Computed values

| compound | system | functional | remark | result |
|---|---|---|---|---|
| the reaction CCHCO* → CHC* + CO* on Ir(100) | - | optB88-vdW//rev-vdW-DF2 | the same calculation in rev-vdW-DF2 missed its lab check | activation energy (Ea) relative to the adsorbed reactant state 0.26 eV |
| reaction Ni(dmap)2* → Ni(dmap)* + dmap* on Ni/Si-terminated NiSi(111) precovered with 3.9 CH3 per nm² | 1.54 nm² cell, dmap: 1-dimethylamino-2-propoxide | RPBE//rev-vdW-DF2 | a bond is so stretched that an adsorbate may be little more than its pieces; the barrier may be far too high, as the path may not begin at the reactant's lowest pose; the saddle has no imaginary mode on a rigid slab; the layer rearranges into a higher form than its reference, and a lower one may exist; DFT didn't follow the whole path | activation energy (Ea) relative to the adsorbed reactant state 2.15 eV |
| *CH3OH → *CH2OH + *H on Ru(0001) predosed with oxygen to 5.9 atoms nm⁻² | surface cell area 1.02 nm² | r2SCAN+rVV10//rev-vdW-DF2 | the same calculation in rev-vdW-DF2 missed its lab check on clean surfaces' barriers; the barrier may be too high, as the path starts above the reactants' lowest state | activation energy (Ea) relative to the adsorbed reactant state 1.09 eV; reverse activation barrier from the separately adsorbed products 0.56 eV; transition-state energy relative to that on the clean surface, both referenced to the gas phase 0.16 eV |
| dissociation of adsorbed OH into adsorbed H and O on Rh(100) | - | r2SCAN+rVV10//rev-vdW-DF2 | the same calculation in rev-vdW-DF2 missed its lab check | activation energy (Ea) relative to the adsorbed reactant state 0.95 eV |
| the reaction Hf(N(CH3)2)* → Hf(CH3NCH2)* + H* on Si-terminated HfSi(210) (axes b < c < a) | - | RPBE//rev-vdW-DF2 | the barrier may be too low, as DFT didn't follow the whole path | activation energy (Ea) relative to the adsorbed reactant state 0.59 eV |
| the reaction Ni(CO)4* → Ni(CO)3* + CO* on Ni-terminated δ-Ni2Si(100) (axes b < a < c) precovered with 7.6 H per nm² | 1.05 nm² cell | RPBE//rev-vdW-DF2 | the layer rearranges into a higher form than its reference, and a lower one may exist; an adsorbed state may be short-lived; it may split as it lands; the barrier may be too high, as the path starts above the reactants' lowest state | activation energy (Ea) relative to the adsorbed reactant state 0.55 eV |
| surface reaction HCOOH_ads → CHOH_ads + O_ads on Mo(110) with 1.7 × 10¹⁴ cm⁻² of preadsorbed C6H6 | surface cell area 1.75 nm² | RPBE//rev-vdW-DF2 | the barrier may be too high, as the path starts above the reactants' lowest state | activation energy (Ea) relative to the adsorbed reactant state 0.38 eV; reverse activation barrier from the separately adsorbed products 1.46 eV |
| the reaction PtO(Cp)* → Pt(Cp)* + O* on Pt(111) | - | rev-vdW-DF2 | this method missed its lab check; an adsorbate's ring lies on the surface, and has nearly left its metal | activation energy (Ea) relative to the adsorbed reactant state 0.38 eV |
| reaction Al(N(CH3)2)2(acac)* → Al(N(CH3)2)2* + acac* on Al/Cu-terminated θ-CuAl2(101) | acac: acetylacetonate | RPBE//rev-vdW-DF2 | the surface itself rearranges | activation energy (Ea) relative to the adsorbed reactant state 0.81 eV; transition-state energy referenced to the vapor-phase reactant 0.58 eV |
| Ni–N bond scission of NiN* to Ni* + N* over the Al termination of Ni2Al3(10-11) | - | rev-vdW-DF2 | this method missed its lab check; the saddle has no imaginary mode on a rigid slab; the saddle is mainly another motion than the bond's breaking | activation energy (Ea) relative to the adsorbed reactant state 0.00 eV |
| reaction H2* → 2 H* on Al-terminated RuAl(100) precovered with 20.5 H per nm² | surface cell area 1.07 nm² | RPBE//rev-vdW-DF2 | - | activation energy (Ea) relative to the adsorbed reactant state 1.31 eV; reverse activation barrier from the separately adsorbed products 1.09 eV; transition-state energy referenced to the vapor-phase reactant 1.16 eV; transition-state energy relative to that on the clean surface, both referenced to the gas phase 0.18 eV |
| reaction MoH2Cp2* → MoHCp2* + H* on Mo/N-terminated β-Mo2N(001) | - | optB88-vdW//rev-vdW-DF2 | the same calculation in rev-vdW-DF2 missed its lab check; an adsorbate's ring lies on the surface, and has nearly left its metal; it probably has a faster way to split | activation energy (Ea) relative to the adsorbed reactant state 0.46 eV |
| reaction Si2Cl6* → SiCl2SiCl3* + Cl* on Si-terminated PtSi(011) (axes b < a < c) precovered with 3.8 PF3 per nm² | surface cell area 1.58 nm² | RPBE//rev-vdW-DF2 | the layer has a lower arrangement that the search missed; the surface itself rearranges; DFT didn't follow the whole path; the reactant is unbound in this method, so this means little | activation energy (Ea) relative to the adsorbed reactant state 2.74 eV |
| reaction CH4* → CH3* + H* on Si-terminated tetragonal WSi2(112) precovered with 4.8 CH3 per nm² | surface cell area 1.24 nm² | optB88-vdW//rev-vdW-DF2 | the same calculation in rev-vdW-DF2 missed its lab check on clean surfaces' barriers | activation energy (Ea) relative to the adsorbed reactant state 2.23 eV; reverse activation barrier from the separately adsorbed products 1.57 eV; transition-state energy referenced to the vapor-phase reactant 2.05 eV; transition-state energy relative to that on the clean surface, both referenced to the gas phase 0.70 eV |
| surface reaction Si3H8(ad) → SiH3SiHSiH3(ad) + H(ad) on the Si termination of C54-TiSi2(111) in the presence of 15.4 preadsorbed F atoms per nm² | surface cell area 1.36 nm² | optB88-vdW//rev-vdW-DF2 | the same calculation in rev-vdW-DF2 missed its lab check on clean surfaces' barriers; the surface itself rearranges; the layer rearranges into a lower form than its reference; an adsorbed state may be short-lived; it may split as it lands; the layer has a lower arrangement that the search missed; counts from the reactant's rearranged layer; the top may be too high, as its layer is in a higher form than the reactant's; may include a further rebuilding of the surface | activation energy (Ea) relative to the adsorbed reactant state 2.29 eV |
| the reaction Si3H8* → SiH3SiHSiH3* + H* on Si-terminated tetragonal MoSi2(112) precovered with 1.8 C6H6 per nm² | 1.65 nm² cell | r2SCAN+rVV10//rev-vdW-DF2 | the same calculation in rev-vdW-DF2 missed its lab check on clean surfaces' barriers | activation energy (Ea) relative to the adsorbed reactant state 0.61 eV; transition-state energy referenced to the vapor-phase reactant -0.02 eV |